Calculated properties

Hf2Si/Si(001) stack, with O segregated at the interface by r2SCAN with HSE06 band edges (remark: this method failed its lab check) => φBn 0.30 eV, φBp 0.82 eV
Pt3Sn(111)/HfO2(210) (polar orthorhombic hafnia type) by r2SCAN+rVV10 with HSE06 band edges => φBn 3.31 eV
YB2/β-Ga2O3(001) stack by r2SCAN with HSE06 band edges (remark: this method failed its lab check) => φBn -0.02 eV, φBp 4.21 eV
ZrH/GaN(000-1) stack by r2SCAN with HSE06 band edges (remark: this method failed its lab check) => φBn 1.17 eV, φBp 1.98 eV
La5Si3/N-terminated diamond(001) stack by r2SCAN with HSE06 band edges (remark: this method failed its lab check) => φBn 3.44 eV, φBp 1.86 eV
GaN covered by Al0.7Ta0.3O1.54N0.17 by r2SCAN with hybrid band edges (remark: a learned potential made the glass; this method failed a lab check: barrier for electrons) => electron barrier from GaN into Al0.7Ta0.3O1.54N0.17 1.836 eV
L12 ThRh3(100)/tetragonal GeO2(100) by r2SCAN+rVV10 with HSE06 band edges (remark: this method failed a lab check: a barrier's change between two metals on one substrate) => φBn 0.63 eV, φBp 3.12 eV
AlB2-type YSi2(10-10)/monoclinic Al2O3(100) by r2SCAN+rVV10 with HSE06 band edges (remark: this method failed a lab check: a barrier's change between two metals on one substrate) => φBn 2.66 eV, φBp 3.98 eV
hexagonal Pd2Si(10-10)/rhombohedral SrCN2(01-12) by r2SCAN+rVV10 with HSE06 band edges (remark: this method failed a lab check: a barrier's change between two metals on one substrate) => φBn 2.50 eV, φBp 1.91 eV
Sn on AlN(10-10) by r2SCAN with HSE06 band edges (remark: this method failed its lab check) => φBn 2.48 eV, φBp 3.13 eV
Pm-3m SmRh(110) on Fm-3m GeTe(110) by r2SCAN+rVV10 with HSE06 band edges (remark: this method failed a lab check: a barrier's change between two metals on one substrate; 4f levels left out) => φBn 0.38 eV, φBp -0.09 eV
Zr2Ni/ZnO(000-1) stack by r2SCAN with HSE06 band edges (remark: this method failed its lab check) => φBn -0.07 eV, φBp 2.57 eV
P-3m1 Sc2C(0001) on P63/mmc WSe2(0001) by r2SCAN+rVV10 with HSE06 band edges (remark: this method failed a lab check: a barrier's change between two metals on one substrate) => φBn 0.48 eV, φBp 0.94 eV
D022 NbGa3(112)/monoclinic Sr2B2O5(001) by r2SCAN+rVV10 with HSE06 band edges (remark: this method failed a lab check: a barrier's change between two metals on one substrate) => φBn 2.39 eV, φBp 3.78 eV
HfMo2/AlN(000-1) stack by r2SCAN with HSE06 band edges (remark: this method failed its lab check) => φBn 1.32 eV, φBp 4.29 eV
monoclinic NbSb2(20-1)/triclinic HfZrO4(001) [baddeleyite (001)] by r2SCAN+rVV10 with HSE06 band edges (remark: this method failed a lab check: a barrier's change between two metals on one substrate) => φBn 1.60 eV, φBp 3.77 eV
CsCl-type ThTe(110)/cubic C(111) by r2SCAN+rVV10 with HSE06 band edges (remark: this method failed a lab check: a barrier's change between two metals on one substrate) => φBn 3.79 eV, φBp 1.52 eV
monolayer WS2 covered by Hf0.9Si0.1O2 by r2SCAN with hybrid band edges (remark: a learned potential made the glass; this method failed its lab check) => electron barrier from WS2 into Hf0.9Si0.1O2 1.896 eV, hole barrier from WS2 into Hf0.9Si0.1O2 2.495 eV
WIr3/SiGe(110) stack by r2SCAN with HSE06 band edges (remark: this method failed its lab check) => φBn 0.78 eV, φBp 0.25 eV
tetragonal MnIr(110)/hexagonal CdS(10-10) by r2SCAN+rVV10 with HSE06 band edges (remark: this method failed a lab check: a barrier's change between two metals on one substrate) => φBn 0.33 eV, φBp 1.86 eV
YGe/β-Ga2O3(100) stack by r2SCAN with HSE06 band edges (remark: this method failed its lab check) => φBn -0.21 eV, φBp 4.39 eV
P4/mmm FePt(101) on P42/mnm MgSb2O6(001) by r2SCAN+rVV10 with HSE06 band edges (remark: this method failed a lab check: a barrier's change between two metals on one substrate) => φBn 0.81 eV, φBp 2.46 eV
VRh on GaN(10-10) by r2SCAN with HSE06 band edges (remark: this method failed its lab check) => φBn 0.82 eV, φBp 2.33 eV
HfN/BP(001) stack by r2SCAN with HSE06 band edges (remark: this method failed a lab check: a barrier's change between two contacts on one III–V crystal; this method failed a lab check: a barrier's change between two nitrides or other such compounds on Si or Ge) => φBn 1.25 eV, φBp 0.70 eV